Relaxed structures from a DFT study of HBr adsorbed on bare NiO(100)

They can include metastable forms and reference structures, such as a clean host or a free molecule. Learned potentials proposed many of the starting structures, and made any amorphous part.

A slab (BrHNi48O48), relaxed in r2SCAN+rVV10 with the first 32 atoms held:
98
Lattice="11.7369 0 0 0 11.7369 0 0 0 21" pbc="T T F"
O 1.479 1.464 5
O 4.413 1.464 5
O 7.348 1.464 5
O 10.282 1.464 5
Ni 0.016 2.931 5.016
Ni 2.951 2.931 5.016
Ni 5.885 2.931 5.016
Ni 8.819 2.931 5.016
O 1.479 4.398 5
O 4.413 4.398 5
O 7.348 4.398 5
O 10.282 4.398 5
Ni 0.016 5.865 5.016
Ni 2.951 5.865 5.016
Ni 5.885 5.865 5.016
Ni 8.819 5.865 5.016
O 1.479 7.332 5
O 4.413 7.332 5
O 7.348 7.332 5
O 10.282 7.332 5
Ni 0.016 8.799 5.016
Ni 2.951 8.799 5.016
Ni 5.885 8.799 5.016
Ni 8.819 8.799 5.016
O 1.479 10.266 5
O 4.413 10.266 5
O 7.348 10.266 5
O 10.282 10.266 5
Ni 0.016 11.733 5.016
Ni 2.951 11.733 5.016
Ni 5.885 11.733 5.016
Ni 8.819 11.733 5.016
Ni 7.34 7.345 7.034
O 0.001 0.001 7.053
O 8.8 0.002 7.057
Ni 1.464 1.464 7.055
Ni 4.396 1.463 7.058
Ni 7.332 1.461 7.056
Ni 10.267 1.462 7.058
O 2.931 2.931 7.056
O 5.862 2.934 7.059
O 8.798 2.933 7.057
O 11.733 2.931 7.057
Ni 1.463 4.395 7.058
Ni 4.395 4.395 7.055
Ni 7.33 4.396 7.065
Ni 10.267 4.396 7.052
O 2.933 5.862 7.059
O 5.885 5.886 7.077
O 8.774 5.878 7.074
O 11.735 5.858 7.053
Ni 1.46 7.332 7.056
Ni 4.392 7.33 7.063
Ni 10.264 7.337 7.059
O 0 8.8 7.059
O 2.932 8.799 7.057
O 5.876 8.774 7.071
O 8.782 8.786 7.09
Ni 1.462 10.266 7.058
Ni 4.396 10.268 7.053
Ni 7.338 10.265 7.058
Ni 10.265 10.266 7.056
O 2.931 11.733 7.056
O 5.856 11.735 7.052
Ni 5.848 0 9.1
Ni 11.722 0.003 9.101
O 1.45 1.465 9.113
O 4.378 1.461 9.116
O 7.318 1.46 9.111
O 10.251 1.466 9.113
Ni 2.903 2.921 9.103
Ni 5.846 2.91 9.104
Ni 8.78 2.914 9.103
Ni 11.717 2.924 9.102
O 1.447 4.393 9.116
O 4.364 4.378 9.111
O 7.319 4.386 9.122
O 10.258 4.382 9.104
Ni 5.774 5.797 9.121
Ni 8.835 5.814 9.114
Ni 2.891 5.864 9.103
Ni 11.721 5.864 9.099
O 1.445 7.333 9.111
O 4.367 7.333 9.12
O 10.267 7.301 9.075
Ni 2.896 8.799 9.103
Ni 5.794 8.848 9.106
Ni 11.712 8.798 9.109
O 1.451 10.266 9.113
O 4.368 10.273 9.105
O 7.287 10.276 9.072
O 10.289 10.306 9.08
Ni 2.906 11.735 9.102
Ni 8.78 11.729 9.108
O 7.219 7.233 9.325
Ni 8.87 8.871 9.255
H 7.432 7.449 10.277
Br 8.602 8.598 11.668

A slab (BrHNi48O48), relaxed in r2SCAN+rVV10 with the first 32 atoms held:
98
Lattice="11.7369 0 0 0 11.7369 0 0 0 21" pbc="T T F"
O 1.479 1.464 5
O 4.413 1.464 5
O 7.348 1.464 5
O 10.282 1.464 5
Ni 0.016 2.931 5.016
Ni 2.951 2.931 5.016
Ni 5.885 2.931 5.016
Ni 8.819 2.931 5.016
O 1.479 4.398 5
O 4.413 4.398 5
O 7.348 4.398 5
O 10.282 4.398 5
Ni 0.016 5.865 5.016
Ni 2.951 5.865 5.016
Ni 5.885 5.865 5.016
Ni 8.819 5.865 5.016
O 1.479 7.332 5
O 4.413 7.332 5
O 7.348 7.332 5
O 10.282 7.332 5
Ni 0.016 8.799 5.016
Ni 2.951 8.799 5.016
Ni 5.885 8.799 5.016
Ni 8.819 8.799 5.016
O 1.479 10.266 5
O 4.413 10.266 5
O 7.348 10.266 5
O 10.282 10.266 5
Ni 0.016 11.733 5.016
Ni 2.951 11.733 5.016
Ni 5.885 11.733 5.016
Ni 8.819 11.733 5.016
Ni 10.274 10.279 7.034
Ni 1.462 1.463 7.055
Ni 4.396 1.464 7.058
Ni 7.33 1.465 7.053
Ni 10.272 1.462 7.058
O 2.935 2.935 7.053
O 5.865 2.93 7.056
O 8.791 2.933 7.052
O 11.734 2.936 7.058
Ni 1.464 4.396 7.058
Ni 4.398 4.398 7.056
Ni 7.331 4.397 7.058
Ni 10.266 4.395 7.056
O 2.93 5.865 7.057
O 5.865 5.866 7.056
O 8.796 5.868 7.059
O 11.732 5.867 7.057
Ni 1.465 7.33 7.052
Ni 4.397 7.33 7.058
Ni 7.329 7.329 7.055
Ni 10.265 7.33 7.065
O 2.932 8.792 7.053
O 5.867 8.796 7.059
O 8.819 8.82 7.077
O 11.708 8.812 7.074
Ni 1.461 10.271 7.059
Ni 4.394 10.266 7.057
Ni 7.326 10.264 7.063
O 2.934 11.734 7.058
O 5.866 11.733 7.057
O 8.81 11.708 7.071
O 11.717 11.72 7.089
Ni 8.729 0.045 9.106
O 1.486 1.503 9.08
O 4.385 1.464 9.113
O 7.302 1.47 9.105
O 10.221 1.473 9.072
Ni 2.919 2.937 9.101
Ni 5.84 2.932 9.102
Ni 8.782 2.934 9.1
Ni 11.714 2.926 9.108
O 1.449 4.4 9.113
O 4.384 4.399 9.113
O 7.313 4.396 9.116
O 10.252 4.394 9.111
Ni 8.78 5.844 9.104
Ni 11.714 5.848 9.103
Ni 2.914 5.858 9.102
Ni 5.837 5.856 9.103
O 1.455 7.316 9.104
O 4.381 7.327 9.116
O 7.298 7.312 9.111
O 10.253 7.32 9.122
Ni 0.032 8.748 9.114
Ni 8.708 8.731 9.12
Ni 2.918 8.798 9.099
Ni 5.825 8.798 9.103
O 1.464 10.236 9.075
O 4.38 10.267 9.111
O 7.301 10.267 9.12
Ni 2.909 11.732 9.109
Ni 5.83 11.733 9.103
Ni 0.067 0.069 9.254
O 10.153 10.168 9.323
H 10.366 10.383 10.275
Br 11.535 11.53 11.667

A slab (BrHNi48O48), relaxed in r2SCAN+rVV10 with the first 32 atoms held:
98
Lattice="11.7369 0 0 0 11.7369 0 0 0 21" pbc="T T F"
O 1.479 1.464 5
O 4.413 1.464 5
O 7.348 1.464 5
O 10.282 1.464 5
Ni 0.016 2.931 5.016
Ni 2.951 2.931 5.016
Ni 5.885 2.931 5.016
Ni 8.819 2.931 5.016
O 1.479 4.398 5
O 4.413 4.398 5
O 7.348 4.398 5
O 10.282 4.398 5
Ni 0.016 5.865 5.016
Ni 2.951 5.865 5.016
Ni 5.885 5.865 5.016
Ni 8.819 5.865 5.016
O 1.479 7.332 5
O 4.413 7.332 5
O 7.348 7.332 5
O 10.282 7.332 5
Ni 0.016 8.799 5.016
Ni 2.951 8.799 5.016
Ni 5.885 8.799 5.016
Ni 8.819 8.799 5.016
O 1.479 10.266 5
O 4.413 10.266 5
O 7.348 10.266 5
O 10.282 10.266 5
Ni 0.016 11.733 5.016
Ni 2.951 11.733 5.016
Ni 5.885 11.733 5.016
Ni 8.819 11.733 5.016
Ni 10.275 1.477 7.034
O 8.818 0.018 7.077
O 11.708 0.009 7.073
Ni 1.461 1.469 7.059
Ni 4.394 1.464 7.056
Ni 7.326 1.462 7.063
O 2.935 2.932 7.058
O 5.866 2.93 7.056
O 8.81 2.906 7.07
O 11.717 2.918 7.088
Ni 1.462 4.397 7.056
Ni 4.396 4.398 7.058
Ni 7.33 4.399 7.053
Ni 10.272 4.397 7.058
O 2.935 5.869 7.053
O 5.865 5.864 7.056
O 8.79 5.867 7.052
O 11.734 5.871 7.057
Ni 1.464 7.33 7.058
Ni 4.398 7.332 7.056
Ni 7.331 7.331 7.058
Ni 10.266 7.33 7.056
O 2.93 8.799 7.057
O 5.865 8.8 7.056
O 8.796 8.803 7.059
O 11.732 8.802 7.057
Ni 1.465 10.264 7.052
Ni 4.397 10.264 7.058
Ni 7.329 10.263 7.055
Ni 10.264 10.264 7.065
O 2.932 11.726 7.053
O 5.867 11.73 7.059
O 1.463 1.434 9.074
O 4.379 1.464 9.111
O 7.3 1.465 9.119
Ni 2.909 2.93 9.109
Ni 5.83 2.931 9.103
Ni 8.727 2.98 9.105
O 1.485 4.438 9.08
O 4.385 4.398 9.113
O 7.302 4.405 9.105
O 10.221 4.407 9.072
Ni 2.919 5.872 9.101
Ni 5.84 5.866 9.102
Ni 8.782 5.868 9.1
Ni 11.713 5.861 9.107
O 1.448 7.335 9.113
O 4.384 7.333 9.113
O 7.313 7.33 9.116
O 10.252 7.329 9.111
Ni 2.913 8.793 9.102
Ni 5.837 8.79 9.103
Ni 8.78 8.778 9.104
Ni 11.714 8.783 9.103
O 7.298 10.246 9.111
O 1.455 10.25 9.104
O 4.38 10.261 9.116
O 10.253 10.254 9.121
Ni 0.031 11.682 9.113
Ni 2.918 11.732 9.099
Ni 5.825 11.732 9.103
Ni 8.707 11.666 9.12
O 10.152 1.366 9.321
Ni 0.066 3.003 9.253
H 10.366 1.583 10.273
Br 11.525 2.718 11.665

A slab (BrHNi48O48), relaxed in r2SCAN+rVV10 with the first 32 atoms held:
98
Lattice="11.7369 0 0 0 11.7369 0 0 0 21" pbc="T T F"
O 1.479 1.464 5
O 4.413 1.464 5
O 7.348 1.464 5
O 10.282 1.464 5
Ni 0.016 2.931 5.016
Ni 2.951 2.931 5.016
Ni 5.885 2.931 5.016
Ni 8.819 2.931 5.016
O 1.479 4.398 5
O 4.413 4.398 5
O 7.348 4.398 5
O 10.282 4.398 5
Ni 0.016 5.865 5.016
Ni 2.951 5.865 5.016
Ni 5.885 5.865 5.016
Ni 8.819 5.865 5.016
O 1.479 7.332 5
O 4.413 7.332 5
O 7.348 7.332 5
O 10.282 7.332 5
Ni 0.016 8.799 5.016
Ni 2.951 8.799 5.016
Ni 5.885 8.799 5.016
Ni 8.819 8.799 5.016
O 1.479 10.266 5
O 4.413 10.266 5
O 7.348 10.266 5
O 10.282 10.266 5
Ni 0.016 11.733 5.016
Ni 2.951 11.733 5.016
Ni 5.885 11.733 5.016
Ni 8.819 11.733 5.016
Ni 4.378 4.386 7.033
Ni 1.464 1.464 7.053
Ni 4.391 1.466 7.061
Ni 7.334 1.463 7.052
Ni 10.268 1.463 7.058
O 2.939 2.944 7.089
O 8.796 2.932 7.057
O 11.726 2.93 7.057
O 5.85 2.957 7.074
Ni 1.462 4.393 7.055
Ni 7.335 4.4 7.065
Ni 10.269 4.398 7.057
O 5.843 5.843 7.079
O 2.955 5.852 7.072
O 8.796 5.868 7.059
O 11.73 5.874 7.052
Ni 1.462 7.335 7.053
Ni 4.4 7.334 7.065
Ni 7.335 7.335 7.053
Ni 10.267 7.335 7.058
O 2.932 8.796 7.057
O 5.868 8.796 7.059
O 8.798 8.799 7.056
O 11.734 8.799 7.056
Ni 1.464 10.268 7.058
Ni 4.398 10.269 7.057
Ni 7.335 10.267 7.058
Ni 10.267 10.267 7.056
O 2.93 11.728 7.058
O 5.872 11.732 7.052
O 8.799 11.734 7.056
O 11.728 11.728 7.052
Ni 2.913 0 9.109
O 1.413 1.424 9.077
O 4.415 1.453 9.076
O 7.333 1.457 9.104
O 10.25 1.464 9.113
Ni 5.902 2.882 9.113
Ni 8.8 2.931 9.104
Ni 11.723 2.931 9.108
O 1.435 4.428 9.07
O 7.334 4.397 9.124
O 10.255 4.397 9.111
Ni 2.86 5.915 9.108
Ni 5.921 5.934 9.126
Ni 8.803 5.866 9.105
Ni 11.711 5.865 9.1
O 1.443 7.348 9.105
O 4.383 7.343 9.122
O 10.254 7.337 9.116
O 7.337 7.352 9.11
Ni 2.913 8.816 9.104
Ni 5.847 8.82 9.103
Ni 8.79 8.809 9.104
Ni 11.713 8.806 9.102
O 1.449 10.264 9.113
O 4.382 10.269 9.111
O 7.322 10.268 9.115
O 10.25 10.265 9.113
Ni 5.847 11.729 9.099
Ni 8.788 11.732 9.102
Ni 11.71 11.728 9.101
Ni 2.837 2.858 9.254
O 4.481 4.494 9.328
H 4.268 4.284 10.281
Br 3.101 3.129 11.669

A slab (BrHNi48O48), relaxed in r2SCAN+rVV10 with the first 32 atoms held:
98
Lattice="11.7369 0 0 0 11.7369 0 0 0 21" pbc="T T F"
O 1.479 1.464 5
O 4.413 1.464 5
O 7.348 1.464 5
O 10.282 1.464 5
Ni 0.016 2.931 5.016
Ni 2.951 2.931 5.016
Ni 5.885 2.931 5.016
Ni 8.819 2.931 5.016
O 1.479 4.398 5
O 4.413 4.398 5
O 7.348 4.398 5
O 10.282 4.398 5
Ni 0.016 5.865 5.016
Ni 2.951 5.865 5.016
Ni 5.885 5.865 5.016
Ni 8.819 5.865 5.016
O 1.479 7.332 5
O 4.413 7.332 5
O 7.348 7.332 5
O 10.282 7.332 5
Ni 0.016 8.799 5.016
Ni 2.951 8.799 5.016
Ni 5.885 8.799 5.016
Ni 8.819 8.799 5.016
O 1.479 10.266 5
O 4.413 10.266 5
O 7.348 10.266 5
O 10.282 10.266 5
Ni 0.016 11.733 5.016
Ni 2.951 11.733 5.016
Ni 5.885 11.733 5.016
Ni 8.819 11.733 5.016
Ni 10.247 1.476 7.032
O 8.823 0.009 7.072
O 11.712 0.018 7.08
Ni 1.466 1.462 7.065
Ni 4.401 1.463 7.056
Ni 7.331 1.469 7.055
O 2.928 2.93 7.057
O 5.858 2.932 7.057
O 8.807 2.917 7.09
O 11.718 2.905 7.075
Ni 1.466 4.399 7.052
Ni 4.4 4.398 7.058
Ni 7.333 4.398 7.053
Ni 10.26 4.395 7.061
O 0.003 5.866 7.053
O 2.93 5.864 7.057
O 5.86 5.87 7.052
O 8.799 5.87 7.058
Ni 1.466 7.331 7.058
Ni 4.398 7.332 7.056
Ni 7.333 7.33 7.058
Ni 10.267 7.329 7.057
O -0.001 8.802 7.059
O 2.93 8.8 7.056
O 5.866 8.799 7.056
O 8.8 8.802 7.057
Ni 1.466 10.263 7.053
Ni 4.399 10.264 7.058
Ni 7.331 10.264 7.053
Ni 10.269 10.264 7.065
O 2.928 11.731 7.059
O 5.862 11.724 7.052
O 7.304 1.433 9.07
O 1.465 1.464 9.124
O 4.387 1.464 9.111
Ni 2.932 2.93 9.104
Ni 5.855 2.93 9.108
Ni 0.034 2.979 9.114
O 1.465 4.404 9.104
O 4.382 4.397 9.113
O 7.281 4.437 9.078
O 10.283 4.408 9.077
Ni 2.92 5.866 9.102
Ni 5.841 5.87 9.101
Ni 8.782 5.862 9.109
Ni 11.715 5.869 9.099
O 1.454 7.33 9.115
O 4.382 7.333 9.113
O 7.317 7.335 9.113
O 10.251 7.329 9.111
Ni 2.922 8.789 9.104
Ni 5.845 8.793 9.102
Ni 8.782 8.782 9.104
Ni 11.716 8.778 9.104
O 1.469 10.246 9.11
O 7.311 10.25 9.105
O 4.386 10.261 9.116
O 10.251 10.255 9.122
Ni 0.053 11.664 9.126
Ni 2.934 11.732 9.104
Ni 5.843 11.733 9.1
Ni 8.728 11.683 9.108
O 10.35 1.367 9.329
Ni 8.706 3.004 9.254
H 10.137 1.577 10.282
Br 8.967 2.733 11.669

A slab (BrHNi48O48), relaxed in r2SCAN+rVV10 with the first 32 atoms held:
98
Lattice="11.7369 0 0 0 11.7369 0 0 0 21" pbc="T T F"
O 1.479 1.464 5
O 4.413 1.464 5
O 7.348 1.464 5
O 10.282 1.464 5
Ni 0.016 2.931 5.016
Ni 2.951 2.931 5.016
Ni 5.885 2.931 5.016
Ni 8.819 2.931 5.016
O 1.479 4.398 5
O 4.413 4.398 5
O 7.348 4.398 5
O 10.282 4.398 5
Ni 0.016 5.865 5.016
Ni 2.951 5.865 5.016
Ni 5.885 5.865 5.016
Ni 8.819 5.865 5.016
O 1.479 7.332 5
O 4.413 7.332 5
O 7.348 7.332 5
O 10.282 7.332 5
Ni 0.016 8.799 5.016
Ni 2.951 8.799 5.016
Ni 5.885 8.799 5.016
Ni 8.819 8.799 5.016
O 1.479 10.266 5
O 4.413 10.266 5
O 7.348 10.266 5
O 10.282 10.266 5
Ni 0.016 11.733 5.016
Ni 2.951 11.733 5.016
Ni 5.885 11.733 5.016
Ni 8.819 11.733 5.016
Ni 10.275 1.451 7.034
O 8.81 0.022 7.071
O 11.717 0.009 7.089
Ni 1.461 1.458 7.059
Ni 4.394 1.464 7.056
Ni 7.326 1.466 7.063
O 2.932 2.938 7.053
O 5.867 2.934 7.059
O 8.819 2.91 7.077
O 11.708 2.918 7.074
Ni 1.465 4.4 7.052
Ni 4.397 4.4 7.058
Ni 7.329 4.401 7.055
Ni 10.265 4.4 7.065
O 2.93 5.865 7.057
O 5.865 5.864 7.056
O 8.796 5.862 7.059
O 11.732 5.863 7.057
Ni 1.464 7.334 7.058
Ni 4.398 7.332 7.056
Ni 7.331 7.333 7.058
Ni 10.266 7.335 7.056
O 2.935 8.795 7.053
O 5.865 8.8 7.056
O 8.791 8.797 7.052
O 11.734 8.794 7.058
Ni 1.462 10.267 7.056
Ni 4.396 10.266 7.058
Ni 7.33 10.265 7.053
Ni 10.272 10.268 7.058
O 2.934 11.732 7.058
O 5.866 11.734 7.056
O 1.464 1.494 9.074
O 4.379 1.463 9.111
O 7.301 1.462 9.119
Ni 2.918 2.932 9.099
Ni 5.825 2.932 9.103
Ni 0.032 2.982 9.113
Ni 8.708 2.999 9.12
O 1.455 4.414 9.104
O 4.381 4.403 9.116
O 7.298 4.418 9.111
O 10.253 4.41 9.122
Ni 2.914 5.872 9.102
Ni 5.837 5.874 9.103
Ni 8.78 5.886 9.104
Ni 11.714 5.882 9.103
O 1.449 7.33 9.113
O 4.384 7.331 9.113
O 7.313 7.334 9.116
O 10.252 7.336 9.111
Ni 2.919 8.792 9.101
Ni 5.84 8.798 9.102
Ni 8.782 8.796 9.1
Ni 11.714 8.803 9.108
O 1.486 10.227 9.08
O 4.385 10.266 9.113
O 7.302 10.259 9.105
O 10.221 10.257 9.072
Ni 2.909 11.734 9.109
Ni 5.83 11.734 9.103
Ni 8.728 11.685 9.106
O 10.152 1.563 9.322
Ni 0.067 11.661 9.254
H 10.366 1.348 10.274
Br 11.533 0.202 11.667

A slab (BrHNi48O48), relaxed in r2SCAN+rVV10 with the first 32 atoms held:
98
Lattice="11.7369 0 0 0 11.7369 0 0 0 21" pbc="T T F"
O 1.479 1.464 5
O 4.413 1.464 5
O 7.348 1.464 5
O 10.282 1.464 5
Ni 0.016 2.931 5.016
Ni 2.951 2.931 5.016
Ni 5.885 2.931 5.016
Ni 8.819 2.931 5.016
O 1.479 4.398 5
O 4.413 4.398 5
O 7.348 4.398 5
O 10.282 4.398 5
Ni 0.016 5.865 5.016
Ni 2.951 5.865 5.016
Ni 5.885 5.865 5.016
Ni 8.819 5.865 5.016
O 1.479 7.332 5
O 4.413 7.332 5
O 7.348 7.332 5
O 10.282 7.332 5
Ni 0.016 8.799 5.016
Ni 2.951 8.799 5.016
Ni 5.885 8.799 5.016
Ni 8.819 8.799 5.016
O 1.479 10.266 5
O 4.413 10.266 5
O 7.348 10.266 5
O 10.282 10.266 5
Ni 0.016 11.733 5.016
Ni 2.951 11.733 5.016
Ni 5.885 11.733 5.016
Ni 8.819 11.733 5.016
Ni 10.274 4.385 7.035
Ni 1.462 1.464 7.055
Ni 4.396 1.464 7.058
Ni 7.33 1.462 7.053
Ni 10.272 1.465 7.057
O 2.935 2.93 7.058
O 5.866 2.932 7.057
O 11.717 2.943 7.09
O 8.81 2.956 7.07
Ni 1.461 4.393 7.058
Ni 4.394 4.398 7.056
Ni 7.326 4.4 7.063
O 8.819 5.844 7.076
O 2.932 5.872 7.053
O 5.867 5.868 7.059
O 11.708 5.852 7.073
Ni 1.465 7.335 7.052
Ni 4.397 7.335 7.058
Ni 7.329 7.335 7.054
Ni 10.265 7.334 7.065
O 2.93 8.799 7.057
O 5.865 8.799 7.056
O 8.796 8.796 7.059
O 11.732 8.797 7.057
Ni 1.464 10.268 7.058
Ni 4.398 10.267 7.056
Ni 7.33 10.267 7.058
Ni 10.266 10.269 7.056
O 2.935 11.729 7.053
O 5.865 11.734 7.056
O 8.79 11.731 7.052
O 11.734 11.728 7.057
Ni 11.714 0.002 9.107
O 1.485 1.425 9.08
O 4.385 1.464 9.113
O 7.302 1.457 9.105
O 10.221 1.454 9.07
Ni 2.909 2.932 9.108
Ni 5.83 2.931 9.103
Ni 8.729 2.883 9.104
O 1.464 4.429 9.073
O 4.38 4.397 9.111
O 7.302 4.397 9.12
Ni 0.031 5.916 9.112
Ni 2.918 5.866 9.099
Ni 5.826 5.866 9.103
Ni 8.708 5.933 9.117
O 1.455 7.348 9.104
O 4.381 7.338 9.116
O 10.253 7.343 9.122
O 7.298 7.353 9.11
Ni 2.913 8.806 9.102
Ni 5.837 8.809 9.103
Ni 8.78 8.82 9.104
Ni 11.714 8.816 9.103
O 1.448 10.264 9.113
O 4.383 10.266 9.113
O 7.312 10.268 9.116
O 10.252 10.269 9.111
Ni 2.918 11.727 9.101
Ni 5.84 11.732 9.102
Ni 8.782 11.73 9.1
Ni 0.065 2.86 9.25
O 10.155 4.495 9.315
H 10.366 4.279 10.268
Br 11.525 3.139 11.664
